Simulation summary

When a surface Hf atom (bonded to 6 O, and to F of the adsorbate; 1.8 Å below the adsorbate-free surface's top heavy atom) beside intact adsorbed XeF2 on hydroxylated monoclinic HfO<sub>2</sub>(-111) surface (2.3 terminal OH/nm², 2.3 bridging OH/nm²) (θ = 0.76 nm⁻²) is calculated with HSE06 ΔSCF on r²SCAN+rVV10 geometries (remark: its lab check passed, but had no case like this; its calibration, in a metal, may not carry over; at best metastable, as a reacted form is lower; less sure for a transition metal in a compound), the Hf 4f7/2 BE (vs. E<sub>vac</sub> of the adsorbate-free surface, one-point calibration to experiment) is 21.55 eV.